Task: estimate the ωB97M-V//ωB97X-D3(BJ) result for the gas-phase dissociation Hf(NMe2)2(NEtMe) → Hf(NMe2)(NEtMe) + NMe2 (remark: not checked against measurements).
Answer: bond dissociation energy at 0 K 3.74 eV

Task: estimate the B2GP-PLYP-D3(BJ)//ωB97X-D3(BJ) result for the gas-phase dissociation IrCp(C4H6) → IrCp + 1,3-C4H6 (ligand: butadiene) (remark: not checked against measurements).
Answer: bond dissociation energy at 0 K 5.02 eV

Q: What does CCSD(T)//ωB97X-D3(BJ) give for (LiH)2(g) → 2 LiH(g) (remark: not checked against measurements)?
A: The bond dissociation energy at 0 K is 2.02 eV.

Task: estimate the B2GP-PLYP-D3(BJ)//ωB97X-D3(BJ) result for As(NH2)(g) dissociating to As(g) and NH2(g) (remark: not checked against measurements; a ground state's spin is unsure).
Answer: bond dissociation energy at 0 K 2.58 eV

Task: estimate the ωB97M-V//ωB97X-D3(BJ) result for the gas-phase dissociation FeI(CO)4 → FeI(CO)3 + CO (remark: not checked against measurements; a ground state's spin is unsure).
Answer: bond dissociation energy at 0 K 0.95 eV

Task: estimate the ωB97M-V//ωB97X-D3(BJ) result for the gas-phase dissociation GeF4(py) → GeF3(py) + F (py: pyridine) (remark: not checked against measurements).
Answer: bond dissociation energy at 0 K 5.33 eV

Q: What does B2GP-PLYP-D3(BJ)//ωB97X-D3(BJ) give for the removal of one hydrogen atom from an isolated CF3CH2CH3 molecule to leave CF3CH2CH2 (parent molecule: 1,1,1-trifluoropropane) (remark: not checked against measurements)?
A: The bond dissociation energy at 0 K is 4.27 eV.

Task: estimate the ωB97M-V//ωB97X-D3(BJ) result for the gas-phase dissociation PtF4 → PtF3 + F (remark: not checked against measurements).
Answer: bond dissociation energy at 0 K 2.87 eV

Q: What does r2SCAN-D4//ωB97X-D3(BJ) give for the removal of one chlorine atom from an isolated WCl5(OH) molecule to leave WCl4(OH) (remark: not checked against measurements)?
A: The bond dissociation energy at 0 K is 2.44 eV.

Task: estimate the PBE0-D3(BJ)//ωB97X-D3(BJ) result for the gas-phase dissociation ZrCpH2 → ZrCpH + H (remark: not checked against measurements).
Answer: bond dissociation energy at 0 K 2.83 eV

Q: What does r2SCAN-D4//ωB97X-D3(BJ) give for the gas-phase dissociation AcOEt → OEt + CH3CO (parent molecule: ethyl acetate) (remark: not checked against measurements; a structure keeps a stray imaginary mode)?
A: The bond dissociation energy at 0 K is 3.98 eV.

Task: estimate the PBE0-D3(BJ)//ωB97X-D3(BJ) result for the gas-phase dissociation Mn(EtCp)2 → Mn(EtCp) + EtCp (remark: not checked against measurements; a ground state's spin is unsure).
Answer: bond dissociation energy at 0 K 2.56 eV

Task: estimate the CCSD(T)//ωB97X-D3(BJ) result for the removal of one hydrogen atom from an isolated AsO2H molecule to leave AsO2 (remark: not checked against measurements).
Answer: bond dissociation energy at 0 K 2.54 eV

Task: estimate the ωB97M-V//ωB97X-D3(BJ) result for the gas-phase dissociation SnH2(NMe2)2 → SnH2(NMe2) + NMe2 (remark: not checked against measurements).
Answer: bond dissociation energy at 0 K 2.46 eV

Task: estimate the r2SCAN-D4//ωB97X-D3(BJ) result for vapor-phase Ni(CO)2(PF3) splitting into neutral Ni(CO)(PF3) and CO fragments (remark: not checked against measurements).
Answer: bond dissociation energy at 0 K 1.87 eV

Q: What does ωB97M-V//ωB97X-D3(BJ) give for vapor-phase RuI2(CO)4 splitting into neutral RuI2(CO)3 and CO fragments (remark: not checked against measurements)?
A: The bond dissociation energy at 0 K is 1.29 eV.

Task: estimate the PBE0-D3(BJ)//ωB97X-D3(BJ) result for the gas-phase dissociation TaPhF4 → TaPhF3 + F (remark: not checked against measurements).
Answer: bond dissociation energy at 0 K 6.00 eV

Q: What does ωB97M-V//ωB97X-D3(BJ) give for the gas-phase dissociation BMe2Cl → BMeCl + CH3 (remark: not checked against measurements)?
A: The bond dissociation energy at 0 K is 4.56 eV.

Q: What does CCSD(T)//ωB97X-D3(BJ) give for the removal of one iodine atom from an isolated CCl2BrI molecule to leave CCl2Br (remark: not checked against measurements)?
A: The bond dissociation energy at 0 K is 1.64 eV.

Task: estimate the ωB97M-V//ωB97X-D3(BJ) result for the reaction YO(g) → Y(g) + O(g) (remark: not checked against measurements; an atom's spin-orbit lowering may be too small).
Answer: bond dissociation energy at 0 K 6.92 eV

Q: What does PBE0-D3(BJ)//ωB97X-D3(BJ) give for the gas-phase dissociation GeHMe → GeH + CH3 (remark: not checked against measurements)?
A: The bond dissociation energy at 0 K is 2.65 eV.

Q: What does PBE0-D3(BJ)//ωB97X-D3(BJ) give for the gas-phase dissociation BH3(thf) → BH2(thf) + H (thf: tetrahydrofuran) (remark: not checked against measurements)?
A: The bond dissociation energy at 0 K is 4.13 eV.

Task: estimate the ωB97M-V//ωB97X-D3(BJ) result for the gas-phase dissociation RuF2Cl2 → RuFCl2 + F (remark: not checked against measurements; a ground state's spin is unsure).
Answer: bond dissociation energy at 0 K 3.08 eV

Task: estimate the CCSD(T)//ωB97X-D3(BJ) result for the gas-phase dissociation MnMe(CO)2 → MnMe(CO) + CO (remark: not checked against measurements; spin-contaminated; a structure keeps a stray imaginary mode).
Answer: bond dissociation energy at 0 K 0.57 eV

Q: What does PBE0-D3(BJ)//ωB97X-D3(BJ) give for vapor-phase Mo(C2H4)(CO) splitting into neutral Mo(C2H4) and CO fragments (remark: not checked against measurements; a ground state's spin is unsure)?
A: The bond dissociation energy at 0 K is 1.35 eV.

Task: estimate the PBE0-D3(BJ)//ωB97X-D3(BJ) result for the removal of one chlorine atom from an isolated MoCl4 molecule to leave MoCl3 (remark: not checked against measurements).
Answer: bond dissociation energy at 0 K 3.42 eV

Task: estimate the r2SCAN-D4//ωB97X-D3(BJ) result for the gas-phase dissociation AlH2(NHMe) → AlH2 + NHMe (remark: not checked against measurements).
Answer: bond dissociation energy at 0 K 4.05 eV

Q: What does ωB97M-V//ωB97X-D3(BJ) give for the gas-phase dissociation NbMe2 → NbMe + CH3 (remark: not checked against measurements)?
A: The bond dissociation energy at 0 K is 2.82 eV.

Task: estimate the r2SCAN-D4//ωB97X-D3(BJ) result for the removal of one bromine atom from an isolated SnF2Br molecule to leave SnF2 (remark: not checked against measurements).
Answer: bond dissociation energy at 0 K 1.32 eV

Q: What does r2SCAN-D4//ωB97X-D3(BJ) give for the gas-phase dissociation In(CH2SiMe3)Cl2 → InCl2 + CH2SiMe3 (remark: not checked against measurements)?
A: The bond dissociation energy at 0 K is 2.50 eV.

Q: What does r2SCAN-D4//ωB97X-D3(BJ) give for the gas-phase dissociation SnHEt3 → SnHEt2 + C2H5 (remark: not checked against measurements)?
A: The bond dissociation energy at 0 K is 2.43 eV.

Q: What does B2GP-PLYP-D3(BJ)//ωB97X-D3(BJ) give for the removal of one fluorine atom from an isolated MoF3Cl3 molecule to leave MoF2Cl3 (remark: not checked against measurements)?
A: The bond dissociation energy at 0 K is 3.17 eV.